DFT results

| compound | symmetry | functional | result |
|---|---|---|---|
| Ba2AlTe3O12 | R-3m | r2SCAN | electrons per atom (filled shells, Te 5p) 1.3; band centre from the Fermi level (filled shells, Te 5p) -8.59 eV; electrons per atom (filled shells, O 2p) 4.9; band centre from the Fermi level (filled shells, O 2p) -5.51 eV |
| B4Ga3LaO12 | R32, #155 | r²SCAN shifted to the HSE06 gap | refractive index at long wavelengths 1.78; electronic permittivity 3.17; refractive index at 589 nm 1.80; birefringence at long wavelengths 0.062; birefringence at 589 nm 0.065; Abbe number 66 |
| Sc2NiAl | Pmm2 | r2SCAN | formation energy -0.4 eV per atom |
| F8Hg2KPd | P-1, #2 | HSE06 | calculated least direct gap 3.34 eV |
| Ag2NiF8 | P21/c | r²SCAN+U | formation energy -1.5 eV per atom |
| Al8Ir4Sc3 | Fm-3m, #225 | r2SCAN | states at Fermi level with spin-orbit coupling 0.43 per eV per atom; cohesive energy with spin-orbit coupling 5.40 eV/atom |
| C20H12N2O4Pb | P-1, #2 | r²SCAN+rVV10 | elastic constant (C44) 4.2 GPa; elastic constant (C55) 3.0 GPa; elastic constant (C66) 10.5 GPa; elastic constant (C14) 0.0 GPa; elastic constant (C15) 1.3 GPa; elastic constant (C16) 1.1 GPa |
| C13H15NO6 | P-1, #2 | r²SCAN+rVV10 shifted to the HSE06 gap | refractive index at long wavelengths 1.69; electronic permittivity 2.84; refractive index at 589 nm 1.72; birefringence at long wavelengths 0.301; birefringence at 589 nm 0.337; Abbe number 26 |
| Bi2RuSc6 | P-62m, #189 | r2SCAN | reflectance (450 nm) 45 %; reflectance (550 nm) 38 %; reflectance (633 nm) 38 %; reflectance (650 nm) 39 % |
| Ga3GeSc4 | Pmm2, #25 | r2SCAN | elastic constant (C11) 149 GPa; elastic constant (C12) 68.8 GPa; elastic constant (C13) 40.1 GPa; elastic constant (C22) 137 GPa; elastic constant (C23) 44.9 GPa; elastic constant (C33) 192 GPa |
| Cl6CrIn4 | P4/mnc, #128 | r²SCAN+U+rVV10 | volume 27 Å³ per atom |
| Cs2NaSb | P6_3/mmc, #194 | r²SCAN+rVV10 | mean Bader charge (Cs) 0.62 e; mean Bader charge (Na) 0.75 e; mean Bader charge (Sb) -2.00 e |
| 2H-vanadium(IV) sulfide | P6_3/mmc, #194 | r²SCAN+rVV10 | electron mass (in the ab plane) 1.5 m_e |
| Pd4Ag2Au3 | C2/m | r2SCAN | plasma frequency 5.62 eV; rms Fermi velocity 6.95 ×10⁵ m/s; resistivity times mean free path 12.1 ×10⁻¹⁶ Ω m²; lowest plasma frequency 5.30 eV; highest plasma frequency 5.89 eV; resistivity times mean free path along best axis 11.1 ×10⁻¹⁶ Ω m² |
| Cl2GdLaO2 | P4mm, #99 | r2SCAN | electrons per atom (filled shells, Gd 4f) 7.1; band centre from the valence band top (filled shells, Gd 4f) -2.53 eV; electrons per atom (filled shells, O 2p) 4.8; band centre from the valence band top (filled shells, O 2p) -1.23 eV; electrons per atom (filled shells, Cl 3p) 5.4; band centre from the valence band top (filled shells, Cl 3p) -1.87 eV |
| F11Fe6O | Amm2, #38 | r²SCAN+U | volume 12 Å³ per atom |